We ran GGA-PBEsol on the (11-20) γ-molybdenum monocarbide surface in P-6m2 (8.7 Å thick) and found that its electronic DOS in a window of about ±0.2 eV centered on the Fermi energy is 0.453 states/eV per atom.